{"compound": "3C-SiC", "space_group": "F-43m", "system": "(110) surface, 6.2 Å film, hydrogen-capped", "method": "GGA-PBE", "ionization potential (IP) [eV]": 5.17}
{"compound": "1T-SnSSe", "system": "2D sheet, 2 layers thick", "method": "PBEsol+D3(BJ)+SOC", "remark": "doubtful", "ionization potential (IP) [eV]": 6.21}
{"compound": "CaGa2Sb2", "space_group": "R-3m", "system": "(11-20) surface, 4.4 Å film", "method": "rSCAN", "ionization potential (IP) [eV]": 4.50}
{"compound": "InN", "space_group": "F-43m", "system": "(110) surface, 3.6 Å film", "method": "LDA", "ionization potential (IP) [eV]": 5.86}
{"compound": "HfZrN2I2", "space_group": "R3m", "system": "sheet, 3 layers", "method": "LDA", "remark": "doubtful", "ionization potential (IP) [eV]": 4.81}
{"compound": "TiO2", "system": "(001) film, about 9 Å thick, with Se for the outermost O", "method": "HSE06", "ionization potential (IP) [eV]": 7.27}
{"compound": "(010) monoclinic In₆P₃Sb₂As surface", "space_group": "Cm", "system": "d_slab = 19.5 Å", "method": "PW91", "ionization potential (IP) [eV]": 4.59}
{"compound": "trigonal HfSSe", "space_group": "P3m1", "system": "2D sheet, 3 layers thick", "method": "LDA", "remark": "doubtful", "ionization potential (IP) [eV]": 5.92}